First-principles data

According to DFT-HSE06, Cl hopping between interstitial positions in zinc-blende indium(III) phosphide in F-43m (path: the lowest for long-range travel, charge -1) (remark: the same calculation in r2SCAN missed its lab check) has an activation volume for migration (positive when the barrier increases with pressure) of 3.2 Å3, a rate of change of the diffusion barrier with equibiaxial tensile strain in the (001) plane, lowest value over orientations of -31 meV/%, a dE_m/dε for in-plane biaxial strain, (001) plane (ε > 0 in tension, max. over orientations) of -4 meV/%, a minimum strain derivative of the migration barrier over orientations, uniaxial stress along [110] (tensile strain positive) of -41 meV/% and a maximum strain derivative of the migration barrier over orientations, uniaxial stress along [110] (tensile strain positive) of 31 meV/%. At the DFT-r2SCAN level, S hopping between interstitial positions in cubic scandia in Ia-3 (path: the lowest for long-range travel, charge +2) (remark: a rival form or path lies close; not checked against measurements) shows an activation volume for migration (positive when the barrier increases with pressure) of -1.3 Å3, a rate of change of the diffusion barrier with equibiaxial tensile strain in the (001) plane, lowest value over orientations of -142 meV/%, a dE_m/dε for in-plane biaxial strain, (001) plane (ε > 0 in tension, max. over orientations) of 274 meV/%, a minimum strain derivative of the migration barrier over orientations, uniaxial stress along [110] (tensile strain positive) of -75 meV/% and a maximum strain derivative of the migration barrier over orientations, uniaxial stress along [110] (tensile strain positive) of 109 meV/%. According to DFT-HSE06, Mg hopping between interstitial positions in fluorite calcium fluoride (path: the lowest for long-range travel, charge +2) (remark: a rival form or path lies close; not checked against measurements) has an activation volume for migration (positive when the barrier increases with pressure) of 12.3 Å3, a rate of change of the diffusion barrier with equibiaxial tensile strain in the (001) plane, lowest value over orientations of -131 meV/%, a dE_m/dε for in-plane biaxial strain, (001) plane (ε > 0 in tension, max. over orientations) of -77 meV/%, a minimum strain derivative of the migration barrier over orientations, uniaxial stress along [110] (tensile strain positive) of -64 meV/% and a maximum strain derivative of the migration barrier over orientations, uniaxial stress along [110] (tensile strain positive) of 24 meV/%. At the DFT-r2SCAN level, Hf migration by the vacancy mechanism in zinc-blende GaP in F-43m (path: the lowest for long-range travel, on Ga's site, paired with a vacancy of Ga, charge -2) (remark: a rival form or path lies close; not checked against measurements) shows an activation volume for migration (positive when the barrier increases with pressure) of 6.3 Å3, a rate of change of the diffusion barrier with equibiaxial tensile strain in the (001) plane, lowest value over orientations of -95 meV/%, a dE_m/dε for in-plane biaxial strain, (001) plane (ε > 0 in tension, max. over orientations) of 24 meV/%, a minimum strain derivative of the migration barrier over orientations, uniaxial stress along [110] (tensile strain positive) of -58 meV/% and a maximum strain derivative of the migration barrier over orientations, uniaxial stress along [110] (tensile strain positive) of 41 meV/%. According to DFT-r2SCAN, Pd hopping between interstitial positions in cubic gallium(III) arsenide (path: the lowest for long-range travel, charge 0) (remark: a rival form or path lies close; an unconfirmed saddle; this method missed its lab check) has an activation volume for migration (positive when the barrier increases with pressure) of -4.7 Å3, a rate of change of the diffusion barrier with equibiaxial tensile strain in the (001) plane, lowest value over orientations of 23 meV/%, a dE_m/dε for in-plane biaxial strain, (001) plane (ε > 0 in tension, max. over orientations) of 27 meV/%, a minimum strain derivative of the migration barrier over orientations, uniaxial stress along [110] (tensile strain positive) of -1 meV/% and a maximum strain derivative of the migration barrier over orientations, uniaxial stress along [110] (tensile strain positive) of 28 meV/%. According to RPBE, vacancy-assisted diffusion of substitutional Nb on Ag sites in face-centered cubic elemental silver (path: the lowest for long-range travel) (remark: a rival form or path lies close; the same calculation in PBEsol missed its lab check) has an activation volume for migration (positive when the barrier increases with pressure) of 1.7 Å3, a rate of change of the diffusion barrier with equibiaxial tensile strain in the (111) plane, lowest value over orientations of -23 meV/%, a dE_m/dε for in-plane biaxial strain, (111) plane (ε > 0 in tension, max. over orientations) of 5 meV/%, a minimum strain derivative of the migration barrier over orientations, uniaxial stress along [100] (tensile strain positive) of -55 meV/% and a maximum strain derivative of the migration barrier over orientations, uniaxial stress along [100] (tensile strain positive) of 26 meV/%. According to DFT-PBEsol, vacancy-assisted diffusion of substitutional Ni on Ti sites in α-titanium (path: the lowest for long-range travel within one plane) (remark: a rival form or path lies close; this method missed its lab check) has an activation volume for migration (positive when the barrier increases with pressure) of 2.8 Å3, a dE_m/dε for in-plane biaxial strain, (001) plane (ε > 0 in tension) of -40 meV/%, a minimum strain derivative of the migration barrier over orientations, uniaxial stress along [100] (tensile strain positive) of -27 meV/% and a maximum strain derivative of the migration barrier over orientations, uniaxial stress along [100] (tensile strain positive) of 20 meV/%. According to DFT-r2SCAN, Mn hopping between interstitial positions in rhombohedral LAO (path: the lowest for long-range travel along one line, charge 0) (remark: rough, as the host's stress is far from linear; a rival form or path lies close; not checked against measurements) has an activation volume for migration (positive when the barrier increases with pressure) of 4.6 Å3.